SiH3 adsorbed on bare NiAl(110), coverage 1.08 per nm², intact by vdW-DF2 → shortest bond from adsorbate Si to surface Ni 2.34 Å